{"formula": "wurtzite AlN", "sg": "P6₃mc, No. 186", "case": "-1% strain applied along the [0001] axis", "xc": "PET-OMat-S (machine-learned potential)", "elastic strain energy [meV per atom]": 1.152, "axial stress under uniaxial loading (tensile positive) [GPa]": -3.303}
{"formula": "ordered Sn₀.₂Si₀.₈C", "sg": "Cm, No. 8", "case": "+1% strain applied along the [010] axis", "xc": "PET-OMAD-S (machine-learned potential)", "elastic strain energy [meV per atom]": 1.275, "axial stress under uniaxial loading (tensile positive) [GPa]": 3.555}
{"formula": "InGaO₃ (indium gallium oxide)", "sg": "Cm, No. 8", "case": "+1.6% strain along [001], no Poisson relaxation", "xc": "CHGNet 0.3.0 (machine-learned potential)", "elastic strain energy [meV per atom]": 2.348, "axial stress under uniaxial loading (tensile positive) [GPa]": 3.540}
{"formula": "triclinic CaGe₂O₅", "case": "-1.5% strain applied along the [010] axis", "xc": "rigid-ion Morse (force field)", "remark": "doubtful", "elastic strain energy [meV per atom]": 0.094, "axial stress under uniaxial loading (tensile positive) [GPa]": -0.317}
{"formula": "ferroelectric NbLiO₃", "sg": "R3c, No. 161", "case": "-3% strain along [11̄00], no Poisson relaxation", "xc": "MACE-MPA-0+D3(BJ) (machine-learned potential)", "elastic strain energy [meV per atom]": 6.128, "axial stress under uniaxial loading (tensile positive) [GPa]": -6.259}
{"formula": "intermetallic Ti₃Cu₂Al₂", "sg": "I4mm, No. 107", "case": "-1.5% (001) biaxial strain", "xc": "MACE-MPA-0 (machine-learned potential)", "elastic strain energy [meV per atom]": 3.024, "mean in-plane normal stress in the tension-positive convention [GPa]": -2.148}
{"formula": "SnS₂ (tin sulfide)", "case": "two-dimensional crystal, +0.75% in-plane biaxial strain", "xc": "PW91", "elastic strain energy [meV per atom]": 1.163, "mean in-plane 2D stress (positive = tensile) [N/m]": 0.601}
{"formula": "GaAl2Sb3", "sg": "P3m1", "case": "+1.6% biaxial strain in the (10-10) plane", "xc": "r²SCAN+D3(BJ)-ATM+SOC", "elastic strain energy [meV per atom]": 5.247, "mean in-plane normal stress in the tension-positive convention [GPa]": 1.784}
{"formula": "ordered SrHf₀.₅Ti₀.₅O₃", "sg": "Pmm2, No. 25", "case": "+1.5% (001) biaxial strain", "xc": "GGA-PBEsol", "elastic strain energy [meV per atom]": 6.032, "mean in-plane normal stress in the tension-positive convention [GPa]": 5.169}
{"formula": "LiScCoH₅ (lithium scandium cobalt hydride)", "sg": "P4/nmm, No. 129", "case": "+1.5% (001) biaxial strain", "xc": "PET-OMat-S (machine-learned potential)", "elastic strain energy [meV per atom]": 1.595, "mean in-plane normal stress in the tension-positive convention [GPa]": 1.974}
{"formula": "CdPb₃SeTe₃", "sg": "Pmmm, No. 47", "case": "-3.6% strain along [010], no Poisson relaxation", "xc": "GGA-PBEsol", "remark": "doubtful", "elastic strain energy [meV per atom]": 17.39}
{"formula": "ordered Ba₀.₅Ca₀.₅TiO₃", "sg": "P4/mmm, No. 123", "case": "-1.6% strain applied along the [110] axis", "xc": "CHGNet 0.3.0 (machine-learned potential)", "elastic strain energy [meV per atom]": 2.319, "axial stress under uniaxial loading (tensile positive) [GPa]": -3.722}
{"formula": "ordered AlIn₀.₅Ga₀.₅O₃", "sg": "P3̄m1, No. 164", "case": "+2.25% strain applied along the [0001] axis", "xc": "CHGNet 0.3.0 (machine-learned potential)", "elastic strain energy [meV per atom]": 3.937, "axial stress under uniaxial loading (tensile positive) [GPa]": 4.984}
{"formula": "ordered Ba₀.₇₅Sr₀.₂₅SnO₃", "sg": "Pmm2, No. 25", "case": "+1.2% strain applied along the [100] axis", "xc": "GGA-PBEsol", "elastic strain energy [meV per atom]": 1.363, "axial stress under uniaxial loading (tensile positive) [GPa]": 2.763}
{"formula": "ordered Ge₀.₅Si₂.₅N₄", "sg": "Pm, No. 6", "case": "+1.2% strain applied along the [001] axis", "xc": "MACE-MPA-0 (machine-learned potential)", "elastic strain energy [meV per atom]": 1.512, "axial stress under uniaxial loading (tensile positive) [GPa]": 3.751}
{"formula": "TiSnS4", "sg": "I-4", "case": "-1.5% uniaxial strain along [001]", "xc": "PET-OMAD-S (machine-learned potential)", "elastic strain energy [meV per atom]": 0.240, "axial stress under uniaxial loading (tensile positive) [GPa]": -0.187}